DFT results

[r2SCAN+rVV10] Ir2CoAl4 (space group P4/mmm, no. 123): volume per atom = 14.3 Å³ per atom